First-principles data

formula	symmetry	case	lab value	functional	remark	γ_surf [J/m²]
Ir(001) surface	-	7.7 Å thick	-	r2SCAN meta-GGA	-	3.18
Mo2Ga5	P4/mbm	(100) surface, 9.1 Å film	-	PET-MAD-S 1.6 (machine-learned potential)	-	1.61
MgZn2S2Se(11-20) surface	P3m1	5.9 Å thick	-	PET-OMAD-S (machine-learned potential)	-	0.47
TiWN(11-20) surface	P3m1	4.5 Å thick	-	PET-MAD-S 1.6 (machine-learned potential)	-	3.00
CrSi	P213	(001) surface, 6.8 Å film	-	DFT (PBE)	doubtful: it includes the strain energy of another functional's geometry	2.18
rock-salt ZnO	Fm-3m	(001) surface, 12.8 Å film	-	DFT-LDA	doubtful: it includes the strain energy of another functional's geometry	0.99
CdZn2S3	I-4m2	(100) surface, 3.9 Å film	-	PBE+rVV10L	doubtful: it includes the strain energy of another functional's geometry	0.42
BeHg2Zn2Te5	R3m	(11-20) surface, 6.6 Å film	-	DFT (PBE)	-	0.15
CdHgZnTe3(11-20) surface	P3m1	9.0 Å thick	-	PBE+D3(BJ)	doubtful: it includes the strain energy of another functional's geometry	0.32
ZrTa2C3(10-10) surface	P-3m1	5.5 Å thick	-	optB88-vdW	doubtful: it includes the strain energy of another functional's geometry	3.96
ordered Sn0.5Si0.5O2(010) surface	Cmmm	6.4 Å thick	-	DFT-LDA	-	1.33
Mo3B2	P4/mbm	(100) surface, 12.0 Å film	-	MACE-MPA-0 (machine-learned potential)	-	3.12
VO2(001) surface	Pnma	8.4 Å thick	-	DFT (PBEsol)	-	1.09
In2BPSb2(11-20) surface	P3m1	6.3 Å thick	-	DFT (PBE)	-	0.24
wurtzite GaP	P63mc	(11-20) surface, 5.8 Å film	GaP (zinc-blende, F-43m): surface energy = 1.9 J/m² ((110) face)	DFT (PBEsol)	doubtful: it includes the strain energy of another functional's geometry	0.82
YScAlN3(11-20) surface	P3m1	6.4 Å thick	-	DFT (PBE)	doubtful: it includes the strain energy of another functional's geometry	1.95
body-centered tetragonal In(101) surface	-	11.1 Å thick	In (I4/mmm): mean surface energy = 0.63 J/m² (generally measured just below melting point)	DFT (PBE)	-	0.30
Hf2Ti2NbN5(010) surface	Imm2	4.4 Å thick	-	SevenNet-0 (machine-learned potential)	-	1.34
Si2N2O	Cmc21	(110) surface, 14.1 Å film	-	MACE-MPA-0 (machine-learned potential)	-	1.80
WC-type NbN	P-6m2	(11-20) surface, 4.4 Å film	-	DFT (PBE)	-	2.89
InGaS3(11-20) surface	R3c	9.7 Å thick	-	DFT (PBE)	-	0.29
HgSn3(0001) surface	P63/mmc	8.2 Å thick	-	DFT (PBE)	doubtful: it includes the strain energy of another functional's geometry	0.26
TiNbO4(010) surface	Cmmm	13.5 Å thick	-	DFT (PBEsol)	-	0.58
AgCuSn(001) surface	I4/mmm	13.3 Å thick	-	r2SCAN meta-GGA	doubtful: it includes the strain energy of another functional's geometry	0.80
LuYO3	P3m1	(11-20) surface, 5.4 Å film	-	BLYP	doubtful: it includes the strain energy of another functional's geometry	1.34
B2 RhAl(110) surface	-	12.7 Å thick	-	DFT (PBEsol)	doubtful: it includes the strain energy of another functional's geometry	2.19
ordered Hf0.5Zr0.5Si2(100) surface	Pmma	7.3 Å thick	-	MACE-MPA-0 (machine-learned potential)	-	1.83
wurtzite CdTe	P63mc	(10-10) surface, 7.9 Å film	-	DFT-LDA	doubtful: it includes the strain energy of another functional's geometry	0.30
ordered Hf0.5Ti0.5O2(001) surface	P2/c	7.7 Å thick	-	DFT (PBEsol)	doubtful: it includes the strain energy of another functional's geometry	1.28
orthorhombic PtGe(010) surface	-	3.7 Å thick	-	PET-OMAD-S (machine-learned potential)	-	1.00
TiW2	C2/m	(100) surface, 7.8 Å film	-	PET-OMat-S (machine-learned potential)	-	2.78
η-TiNi3(0001) surface	P63/mmc	14.4 Å thick	-	MEAM (force field)	-	2.10